With r2SCAN with spin–orbit coupling, we obtain for KB5O7(OH)2 in P21/c a valence spin splitting of 0.00 meV, a valence spin splitting coefficient α of 0.00 eV Å, a conduction spin splitting of 0.00 meV and a conduction spin splitting coefficient α of 0.00 eV Å.
Calculations on Sr5Al3F19 in I4/m with r2SCAN with spin–orbit coupling yield a valence spin splitting of 0.00 meV, a valence spin splitting coefficient α of 0.00 eV Å, a conduction spin splitting of 0.00 meV and a conduction spin splitting coefficient α of 0.00 eV Å.
Calculations on Rb3K2InCl6 in C2/m with r2SCAN with spin–orbit coupling yield a valence spin splitting of 0.00 meV, a valence spin splitting coefficient α of 0.00 eV Å, a conduction spin splitting of 0.00 meV and a conduction spin splitting coefficient α of 0.00 eV Å.
With r2SCAN with spin–orbit coupling, we obtain for Al10Ge2O19 in Cmc21 a valence spin splitting of 5 meV and a conduction spin splitting of 0.00 meV.
Calculations on Sr2YBiO6 in C2/m with r2SCAN with spin–orbit coupling yield a valence spin splitting of 0.00 meV, a valence spin splitting coefficient α of 0.00 eV Å, a conduction spin splitting of 0.00 meV and a conduction spin splitting coefficient α of 0.00 eV Å.
With r2SCAN with spin–orbit coupling, we obtain for KMgInCl6 in P-31c a valence spin splitting of 0.00 meV, a valence spin splitting coefficient α of 0.00 eV Å, a conduction spin splitting of 0.00 meV and a conduction spin splitting coefficient α of 0.00 eV Å.
Calculations on chalcopyrite zinc germanium nitride with r2SCAN with spin–orbit coupling yield a valence spin splitting of 0.00 meV and a conduction spin splitting of 0.00 meV.
Calculations on CaCdAsH in R-3m with r2SCAN with spin–orbit coupling yield a valence spin splitting of 0.00 meV, a valence spin splitting coefficient α of 0.00 eV Å, a conduction spin splitting of 0.00 meV and a conduction spin splitting coefficient α of 0.00 eV Å.
Calculations on C13H16O2 in P-1 with r2SCAN with spin–orbit coupling yield a valence spin splitting of 0.00 meV, a valence spin splitting coefficient α of 0.00 eV Å, a conduction spin splitting of 0.00 meV and a conduction spin splitting coefficient α of 0.00 eV Å.
Calculations on K2SrThTe4 in P2/m with r2SCAN with spin–orbit coupling yield a valence spin splitting of 0.00 meV, a valence spin splitting coefficient α of 0.00 eV Å, a conduction spin splitting of 0.00 meV and a conduction spin splitting coefficient α of 0.00 eV Å.
Calculations on Li2BaGeTe3S in Cm with r2SCAN with spin–orbit coupling yield a valence spin splitting of 14 meV, a valence spin splitting coefficient α of 0.19 eV Å, a conduction spin splitting of 5 meV and a conduction spin splitting coefficient α of 0.19 eV Å.
With r2SCAN with spin–orbit coupling, we obtain for Tl2PbTa2O7 in I4/mmm a valence spin splitting of 0.00 meV, a valence spin splitting coefficient α of 0.00 eV Å, a conduction spin splitting of 0.00 meV and a conduction spin splitting coefficient α of 0.00 eV Å.
Calculations on Cs3MoReO8 in R3m with r2SCAN with spin–orbit coupling yield a valence spin splitting of 12 meV, a conduction spin splitting of 22 meV and a conduction spin splitting coefficient α of 0.14 eV Å.
Calculations on PdSiTe3 in C2/m with r2SCAN with spin–orbit coupling yield a valence spin splitting of 0.00 meV, a valence spin splitting coefficient α of 0.00 eV Å, a conduction spin splitting of 0.00 meV and a conduction spin splitting coefficient α of 0.00 eV Å.
With r2SCAN with spin–orbit coupling, we obtain for ordered Cs1.5K0.5CdBr4 in P-3m1 a valence spin splitting of 0.00 meV, a valence spin splitting coefficient α of 0.00 eV Å, a conduction spin splitting of 0.00 meV and a conduction spin splitting coefficient α of 0.00 eV Å.
Calculations on AgC12N2H8Cl in C2 with r2SCAN with spin–orbit coupling yield a valence spin splitting of 0.00 meV, a valence spin splitting coefficient α of 0.13 eV Å and a conduction spin splitting of 0.00 meV.
With r2SCAN with spin–orbit coupling, we obtain for CH5N5O in Fdd2 a valence spin splitting of 0.00 meV and a conduction spin splitting of 0.00 meV.
Calculations on RbYP2O7 in P21/c with r2SCAN with spin–orbit coupling yield a valence spin splitting of 0.00 meV, a valence spin splitting coefficient α of 0.00 eV Å, a conduction spin splitting of 0.00 meV and a conduction spin splitting coefficient α of 0.00 eV Å.
With r2SCAN with spin–orbit coupling, we obtain for Bi2Mg4O9 in P-3c1 a valence spin splitting of 0.00 meV, a valence spin splitting coefficient α of 0.00 eV Å, a conduction spin splitting of 0.00 meV and a conduction spin splitting coefficient α of 0.00 eV Å.
Calculations on NaMg2(SeO3)2(OH) in Pnma with r2SCAN with spin–orbit coupling yield a valence spin splitting of 0.00 meV, a valence spin splitting coefficient α of 0.00 eV Å, a conduction spin splitting of 0.00 meV and a conduction spin splitting coefficient α of 0.00 eV Å.
With r2SCAN with spin–orbit coupling, we obtain for Cs2Li3AlO4 in Ibam a valence spin splitting of 0.00 meV, a valence spin splitting coefficient α of 0.00 eV Å, a conduction spin splitting of 0.00 meV and a conduction spin splitting coefficient α of 0.00 eV Å.
Calculations on FrGa3 in I-4m2 with r2SCAN with spin–orbit coupling yield a valence spin splitting of 2 meV and a conduction spin splitting of 9 meV.
Calculations on FrAsTeO6 in P312 with r2SCAN with spin–orbit coupling yield a valence spin splitting of 1 meV and a conduction spin splitting of 0.00 meV.
With r2SCAN with spin–orbit coupling, we obtain for Na3SnSiO4(BO3) in P21/m a valence spin splitting of 0.00 meV, a valence spin splitting coefficient α of 0.00 eV Å, a conduction spin splitting of 0.00 meV and a conduction spin splitting coefficient α of 0.00 eV Å.
Calculations on Li2Cu2ThSe4 in C2/m with r2SCAN with spin–orbit coupling yield a valence spin splitting of 0.00 meV, a valence spin splitting coefficient α of 0.00 eV Å, a conduction spin splitting of 0.00 meV and a conduction spin splitting coefficient α of 0.00 eV Å.
Calculations on Cs2Ce2SnSe6 in C2/m with r2SCAN with spin–orbit coupling yield a valence spin splitting of 0.00 meV, a valence spin splitting coefficient α of 0.00 eV Å, a conduction spin splitting of 0.00 meV and a conduction spin splitting coefficient α of 0.00 eV Å.
With r2SCAN with spin–orbit coupling, we obtain for cattiite (Mg3(PO4)2·22H2O) a valence spin splitting of 0.00 meV, a valence spin splitting coefficient α of 0.00 eV Å, a conduction spin splitting of 0.00 meV and a conduction spin splitting coefficient α of 0.00 eV Å.
With r2SCAN with spin–orbit coupling, we obtain for AgCdGaF6 in P-31c a valence spin splitting of 0.00 meV, a valence spin splitting coefficient α of 0.00 eV Å, a conduction spin splitting of 0.00 meV and a conduction spin splitting coefficient α of 0.00 eV Å.
Calculations on BaCaMgAs2 in Cmc21 with r2SCAN with spin–orbit coupling yield a valence spin splitting of 22 meV, a valence spin splitting coefficient α of 0.31 eV Å and a conduction spin splitting of 0.00 meV.
Calculations on ordered Cs0.5Rb0.25K0.25F in P2/m with r2SCAN with spin–orbit coupling yield a valence spin splitting of 0.00 meV, a valence spin splitting coefficient α of 0.00 eV Å, a conduction spin splitting of 0.00 meV and a conduction spin splitting coefficient α of 0.00 eV Å.
With r2SCAN with spin–orbit coupling, we obtain for InGa2F9 in P321 a valence spin splitting of 6 meV, a valence spin splitting coefficient α of 0.08 eV Å and a conduction spin splitting of 0.00 meV.
Calculations on Ca2Pd3O8 in C2/m with r2SCAN with spin–orbit coupling yield a valence spin splitting of 0.00 meV, a valence spin splitting coefficient α of 0.00 eV Å, a conduction spin splitting of 0.00 meV and a conduction spin splitting coefficient α of 0.00 eV Å.